Task: estimate the HSE06 result for substitutional C on the Zr site (C_Zr) in monoclinic ZrO₂ (charge-neutral defect, C relaxed from the lattice site to an interstitial-like position next to a vacancy).
Answer: on-site force constant of C along the softest direction 25.1 eV/Å², middle eigenvalue of the on-site force-constant matrix of C 67.4 eV/Å² and C self-force constant along the stiffest principal axis 82.4 eV/Å²

Task: estimate the HSE06 result for orthorhombic HfAs₂ (Pnma) (r²SCAN geometry, b < a < c setting).
Answer: Sharvin conductance per unit area through the (111) plane 0.0665 ×10¹⁵ S/m²

Q: What does ωB97M-V/SMD//B3LYP-D4 with no outer waters give for the aqueous conversion of [B(OH)4]⁻ (tetrahedral, singlet) to [BO(OH)2]⁻ (trigonal planar, singlet) (balanced by liquid water) (remark: not checked against measurements)?
A: The standard Gibbs energy difference (products − reactants) at 25 °C is 9.2 kJ/mol.

Task: estimate the ωB97X-D3(BJ) result for the gas-phase reaction Hf(CH3O)3Cp + Si(O)(OSiH3)2 → Hf(OSi(OSiH3)2(cyclo[CHCHCHCHCH]))(CH3O)3 (second reactant: a molecular model of a silanone, which is an Si=O; surface modeled: silica).
Answer: length of the reacting Hf–C bond in the first reactant 2.51 Å, Mayer bond order of the first reactant's reacting hafnium–carbon bond 1.56 and q_Hirshfeld(Hf) in the first reactant 0.73 e

Task: estimate the a collision-limit estimate on CCSD(T)//PBE0-D3(BJ) result for the gas-phase reaction BiCl2(OiPr) → BiCl2 + OiPr (remark: not checked against measurements).
Answer: log10 of the upper limit to the high-pressure-limit rate constant (s⁻¹) at 200 °C -10.4, log10 of the upper limit to the high-pressure-limit rate constant (s⁻¹) at 300 °C -5.1 and log10 of the upper limit to the high-pressure-limit rate constant (s⁻¹) at 400 °C -1.4

Q: What does RPBE on rescaled rev-vdW-DF2 geometries give for Zn in place of one Nb atom 3.3 Å below the Si-terminated NbSi2(10-12) surface (remark: the same calculation in rev-vdW-DF2 missed its lab check on pure metals)?
A: The substitutional formation energy E_form (Zn supplied by solid zinc, Nb removed to solid niobium) is 3.11 eV and the ΔE_seg (this site minus the equivalent site at 4.1 Å depth) is -0.46 eV.

Task: estimate the HSE06 result for a Si dangling bond (backed by three Si) near the interface of HfO2/nitrided SiO2 on Si(001) (1.1 Å into the Si from interface 1, the upper (001) face of Si against SiO2) (remark: one site in one model; shallow levels aren't counted).
Answer: most stable defect charge state with the Fermi energy at the top of the silicon valence band 1 e and stable defect charge at the n-type limit of the Si gap (E_F = E_CBM) -1 e

Q: What does transition-state theory on optB88-vdW//r2SCAN+rVV10 give for the reaction [C4H9S]* + Hf(OtBu)4 → OtBu* + [C4H9S]Hf(OtBu)3 (Hf(OtBu)4 = tetrakis(tert-butoxo)hafnium) at a full inhibitor layer of butanethiol (bound by BuSH + OH* → C4H9S* + H2O; 3.3 per nm²) on amorphous HfO₂ with 6.7×10¹⁴ OH/cm² (lateral cell area 1.19 nm², under 10 Pa of gas) (remark: not checked against measurements; crowded by its periodic images; from a constrained structure, not a true saddle; one patch of a glass that a learned potential made; the separated products may be too high; with estimated vibrations)?
A: The base-10 logarithm of the per-site net rate in s⁻¹ at 150 °C, assuming no competing reactions is -14.1, the base-10 logarithm of the per-site net rate in s⁻¹ at 250 °C, assuming no competing reactions is -12.5 and the base-10 logarithm of the per-site net rate in s⁻¹ at 350 °C, assuming no competing reactions is -11.7.

Q: What does HSE06+D3(BJ)//r2SCAN+rVV10 give for a 2-atom Cu cluster on monolayer WSe2 (lowest form found, unreacted with the surface) (remark: the same calculation in r2SCAN+rVV10 missed its lab check)?
A: The average adatom–adatom binding energy per atom of the cluster, isolated-adatom reference (positive = attractive) is 0.54 eV, the E_detach (one atom to an isolated adatom) is 1.07 eV and the per-atom atomization energy of the supported cluster, to free atoms and the bare surface is 1.59 eV.

Task: estimate the harmonic transition-state theory on optB88-vdW//rev-vdW-DF2 result for the surface reaction SiH₄(ads) + Cl(ads) → SiH₃(ads) + HCl(ads) on Mo(110) bearing 8.9 preadsorbed Cl per nm² (A = 1.12 nm²) (remark: the same calculation in rev-vdW-DF2 missed its lab check on clean surfaces' barriers; the layer rearranges into a higher form than its reference, and a lower one may exist; a lower path, on which other bonds change too, may exist; only an estimate, as no saddle converged).
Answer: log₁₀(k_−1/s⁻¹), reverse step, per site with θ = 1 for each reacting adsorbate, T = 300 °C 1.2

Task: estimate the rev-vdW-DF2 result for Ni(PF₃)* → Ni* + PF₃* on the Ni/Si-terminated NiSi(111) surface.
Answer: r(Ni···P) of the scissile bond in the transition structure 2.26 Å, imaginary frequency of the transition state (magnitude, rigid slab) 51 1/cm, net Bader charge of the adsorbate at the transition state -0.40 e and change in forward activation energy on including zero-point energy -0.02 eV

Q: What does r2SCAN+rVV10 give for the reaction N-[C2H6ClSi]* + HfCl4 → N-HfCl3* + [C2H6ClSi]Cl at a full inhibitor layer of dichlorodimethylsilane (bound by SiMe2Cl2 + H* → SiC2H6Cl* + HCl; 2.6 per nm²), less one molecule per cell, on amorphous Si₃N₄, surface groups: 4.3 NH₂/nm² + 4.3 NH/nm² (supercell area of 1.16 nm²) (remark: an unconfirmed saddle; one patch of a glass that a learned potential made; the slab has a lower form)?
A: The Bader charge of the reacting N atom at the transition state is -1.84 e, the Bader charge of the reacting Si atom at the transition state is 2.83 e, the Bader charge of the reacting Hf atom at the transition state is 2.51 e and the Bader charge of the reacting Cl atom at the transition state is -0.67 e.

Q: What does r2SCAN ΔSCF give for a Sn–vacancy defect pair (Sn_Ga–V_Zn) in monoclinic InGaZnO₄ (P2/m) (Ga and Zn ordered in rows, charge -1, atom: O with 2 Ga at 1.83 to 1.84 Å and 1 Zn at 2.12 Å, 2.1 Å from the defect) (remark: such values missed their lab check)?
A: The O 1s BE shift referenced to the same crystallographic site in the pristine host is -1.13 eV, the O 1s BE shift referenced to the mean over O sites in the pristine host is -0.86 eV, the O 1s BE shift due to initial-state effects, relative to the same lattice site in the pristine bulk is -1.20 eV and the final-state relaxation contribution to the O 1s BE shift from the perfect-lattice value at the same site is 0.07 eV.

Q: What does HISS + one-dimensional multiphonon theory with HSE06 coupling give for a vacancy–F defect pair (V_Ge–Fᵢ) in zinc blende SiGe (F4̄3m) (ordered compound, not a random alloy, M_tot(q = +1) = 0 μB, M_tot(q = 0) = 1 μB) (remark: the same atoms are lower as another defect; one charge is never the lowest (negative U); from an extrapolated curve; such values missed their lab check badly, and real capture can be far faster)?
A: The direct multiphonon hole capture cross-section at 300 K, charge state 0 is 3.1e-14 cm².

Task: estimate the r2SCAN with semicore states result for an O atom (bonded to 2 In, 1 Ga and 1 Zn at 1.85 to 2.24 Å) in amorphous indium gallium zinc oxide with an atomic ratio of In:Ga:Zn = 4:2:3 (quenched sample no. 2, free of defects) (remark: such values missed their lab check; a learned potential made the glass; the sign means little, as η is near 1).
Answer: ¹⁷O C_Q -2.60 MHz

Task: estimate the collision-limit rate theory on PBE0-D3(BJ)//ωB97X-D3(BJ) result for the exchange reaction CuI(g) + Al(CH₃)₃(g) → Cu(CH₃)(g) + Al(CH₃)₂I(g) (remark: not checked against measurements; no saddle was found, and the real rate may be far lower; the pair may be trapped as a complex).
Answer: base-10 logarithm of an upper limit to the limiting high-pressure rate constant k_∞ in cm³ molecule⁻¹ s⁻¹ at 100 °C -12.5, base-10 logarithm of an upper limit to the limiting high-pressure rate constant k_∞ in cm³ molecule⁻¹ s⁻¹ at 200 °C -11.7, base-10 logarithm of an upper limit to the limiting high-pressure rate constant k_∞ in cm³ molecule⁻¹ s⁻¹ at 300 °C -11.2 and base-10 logarithm of an upper limit to the limiting high-pressure rate constant k_∞ in cm³ molecule⁻¹ s⁻¹ at 400 °C -10.9

Q: What does transition-state theory on rev-vdW-DF2//r2SCAN+rVV10 give for the reaction SiMe2(C2H4CF3)(NMe2) → SiMe2(C2H4CF3)* + NMe2* (SiMe2(C2H4CF3)(NMe2) = (dimethylamino)dimethyl(3,3,3-trifluoropropyl)silane) on Cu(111) (clean surface) (lateral cell area 0.88 nm², under 10 Pa of gas) (remark: this method missed its lab check on sticking probabilities; crowded by its periodic images; with estimated vibrations)?
A: The log10 k_fwd (k_fwd in s⁻¹, adsorbed reactant) at 250 °C is -3.3.

Task: estimate the LDA result for P42/nmc ZrO₂ containing 6.25 cation% Gd, 6.25 cation% Sc and compensating vacancies on 3.12% of O sites (zero external stress, random alloy modelled by one Zr₂₈Gd₂Sc₂O₆₂ SQS) (remark: the same calculation in r2SCAN+rVV10 missed its lab check).
Answer: mean static dielectric constant at fixed strain 33.7, lowest eigenvalue of the clamped static dielectric tensor 26.5, intermediate principal value of the clamped static dielectric tensor 32.4 and largest eigenvalue of the static dielectric tensor at fixed strain 42.1

Q: What does ωB97M-V//ωB97X-D3(BJ) give for the gas-phase dissociative electron attachment e⁻ + SnMeI3 → SnI3⁻ + CH3 (remark: not checked against measurements)?
A: The thermochemical reaction threshold ΔE(0 K) is -1.26 eV.

Task: estimate the r²SCAN result for an O atom (bonded to 1 In and 3 Zn; 3.58 Å from the defect) at an O vacancy (charge +2; the missing O was bonded to 4 Zn; nearest metals Zn at 2.4 Å, Zn at 2.5 Å, Zn at 2.5 Å, Zn at 2.6 Å and Zn at 2.8 Å) in amorphous In-Zn oxide (In:Zn = 1:3) (remark: not checked against measurements; a learned potential made the glass; without the cell's charged background, about 0.2 eV higher per unit of positive charge; with the core hole its sign may differ).
Answer: O 1s binding energy shift in the initial-state approximation, relative to the O mean in the pristine film 0.06 eV and initial-state O 1s core-level shift (CLS) from the same atom's binding energy in the pristine structure 0.29 eV

Q: What does PBEsol give for Au interstitial migration in monoclinic Ga₂O₃ (path: the lowest for long-range travel along one line, charge +1) (remark: not checked against measurements)?
A: The lowest principal component of the activation elastic dipole tensor, transition state minus the orientation average of the ground state (positive if the crystal expands) is -2.6 eV, the middle eigenvalue of ΔP = P_saddle − ⟨P_ground state⟩, with ⟨ ⟩ the average over orientations (positive for lattice expansion) is -0.2 eV and the largest principal value of the saddle-point elastic dipole tensor relative to the orientationally averaged ground-state dipole tensor (positive for lattice expansion) is 3.2 eV.

Task: estimate the r2SCAN + T-matrix and Boltzmann transport result for a H interstitial defect (Hᵢ) in cubic C (Fd3̄m) (defects of charge -1 at 1 × 10²⁰ cm⁻³, no scattering by free electrons or holes) (remark: this method missed its lab check on dopants that give free carriers).
Answer: κ_ph at 300 K for a 20 nm phonon-boundary scattering length 68.6 W/(m K), κ_ph at 300 K for a 100 nm phonon-boundary scattering length 216 W/(m K) and κ_ph at 300 K for a 1000 nm phonon-boundary scattering length 551 W/(m K)

Task: estimate the ωB97M-V//ωB97X-D3(BJ) result for the gas-phase dissociation Ga(tBu)3⁺ → Ga(tBu)2⁺ + tBu (remark: not checked against measurements).
Answer: dissociation energy at 0 K 0.86 eV

Task: estimate the DD-RSH-CAM result for substitutional Ga on the Bi site (Ga_Bi) in Aurivillius-phase SrBi₂Ta₂O₉ (Cmc2₁) (remark: a further charge may be stable; a charge may not be stable; a lower state may be missing).
Answer: minimum stable charge state -2 e

Task: estimate the scalar-relativistic CCSD(T) result for an isolated pair of neutral Ti and In atoms (lowest electronic state found, relative to the separate atoms) (remark: not checked against measurements).
Answer: interaction potential at an internuclear distance of 2.2 Å 0.776 eV and interaction potential at an internuclear distance of 2.4 Å -0.135 eV

Task: estimate the ωB97M-V//ωB97X-D3(BJ) result for the dissociation of gaseous BCl₂(NSi₂H₆)⁻ into BCl₂⁻ and NSi₂H₆ (remark: not checked against measurements; the ion is at best metastable).
Answer: dissociation energy at 0 K 4.41 eV

Q: What does r2SCAN+rVV10 give for a single Co adatom on Pt(111)?
A: The d(ad–Pt), shortest, most stable site is 2.42 Å, the perpendicular height over the clean surface's highest atom, in the most favorable site is 1.76 Å, the QTAIM (Bader) charge at the minimum-energy site is 0.61 e, the adatom local spin magnetic moment, magnitude, by Hirshfeld analysis at the energetically most favourable site is 2.37 μB and the ΔE(hcp − fcc) is 0.004 eV.

Q: What does r2SCAN+rVV10 give for 3-layer MoSe₂ with AbA BaB AbA stacking (stacking order: bottom → top, anions: uppercase) (remark: not checked against measurements)?
A: The electrostatic potential offset of layer 2 relative to layer 1 (averaged over each layer's atoms, layers labelled from the bottom) is 7.2 mV, the number of electrons transferred per unit area from layer 1 to layer 2 above it is -0.09 ×10¹² cm⁻², the electrostatic potential offset of layer 3 relative to layer 2 (averaged over each layer's atoms, layers labelled from the bottom) is -7.2 mV and the number of electrons transferred per unit area from layer 2 to layer 3 above it is 0.09 ×10¹² cm⁻².

Task: estimate the r2SCAN+rVV10//rev-vdW-DF2 result for adsorbed Pt atoms on the Si-terminated PtSi(011) facet (b < a < c setting) (A = 1.58 nm²) (remark: not checked against measurements; the surface itself rearranges; lies above a mixture of thinner and denser layers in rev-vdW-DF2; may be far too high, as forms that rebuild the surface were set aside).
Answer: average formation energy per adsorbate at a coverage of 7.6 nm⁻², relative to bulk Pt 0.06 eV and average formation energy per adsorbate at a coverage of 10.1 nm⁻², relative to bulk Pt 0.00 eV

Task: estimate the B2GP-PLYP-D3(BJ)//ωB97X-D3(BJ) result for the gas-phase dissociation AlMeCl2 → AlCl2 + CH3 (remark: not checked against measurements).
Answer: bond dissociation energy at 0 K 3.49 eV

Q: What does r2SCAN+rVV10 give for Ti(NMe2)4 adsorbed on AlN(0001), with NH2 on three in four of the top Al atoms and NH3 on the rest (coverage 1.00 per nm², intact) (remark: the slab has an unscreened polarization field)?
A: The minimum non-bonding H···H separation, adsorbate to surface is 2.22 Å, the largest-magnitude change in Ti-N bond length on adsorption (signed) is 0.024 Å and the largest-magnitude change in C-H bond length on adsorption (signed) is 0.011 Å.

Q: What does DD-PBE0 on HSE06 geometries give for interstitial Ag in alpha-quartz SiO2 (P3221) (charge 0, spin 1/2, about C2 symmetry, nucleus: Ag with 4 O at 2.36 to 2.58 Å and 1 Si at 2.46 Å, part of the defect and with the most spin) (remark: transition-metal guests' couplings missed their lab check; this charge is never the stable one; the orbital term is left out, and may be large)?
A: The axial component b of the ¹⁰⁷Ag hyperfine tensor (A_∥ = A_iso + 2b) is -8.99 MHz.